{"formula": "O vacancy with added H and OH near the interface of SiO2 on Si0.5Ge0.5(001) strained to Si", "case": "located in Si0.5Ge0.5, interface 1 at a distance of 0.3 Å", "xc": "HISS", "remark": "one site in one model; shallow levels aren't counted; a lower structure may be missing", "charge state stable throughout the band gap of Si0.5Ge0.5 [e]": 0.00}